DFT results

orthorhombic MoZrHf2O8 (Amm2)
functional: r²SCANh
net spin moment: 0.17 μB per atom

hexagonal BiGaRu3Y (P-6m2)
functional: DFT-PBE
remark: doubtful
net spin moment: 0.00 μB per atom

cubic HgTm (Pm-3m)
functional: PW91
net spin moment: 0.64 μB per atom

orthorhombic FeRbO2 (Pna2_1)
functional: DFT-r2SCAN
net spin moment: 0.00 μB per atom